Within r2SCAN, CoSc4 (I4_1/amd, #141) is found to have a number of electrons outside the atoms per formula unit of 0.34.